DFT results

Task: estimate the HSE06-D3(BJ)//r²SCAN+rVV10 result for the reaction La-O-H* + TiCl4 → La-O-TiCl3* + HCl (next cycle's ligand exchange; following O-H* + LaCp3 → O-La(C5H5)2* + CpH and then O-La(C5H5)2* + H2O → O-La(C5H5)(OH)* + CpH and then O-La(C5H5)(OH)* + H2O → O-La(OH)2* + CpH; the grafted La is bonded to two O and two OH of the surface) on low-cristobalite SiO2(101) carrying 4.9 single (Q³) SiOH groups per 100 Å² (calculated in a cell of 1.63 square nanometers) (remark: not checked against measurements; the starting surface has a lower form).
Answer: energy of adsorption of the unreacted species (exothermic taken as negative) -2.00 eV, ΔE from infinitely separated reactants to infinitely separated products -1.17 eV, overall reaction energy at the most favourable site found (isolated reactants → isolated products) -1.25 eV, energy of the adsorbed products relative to the separated reactants, prior to desorption -1.47 eV and E_des of the gas-phase product 0.31 eV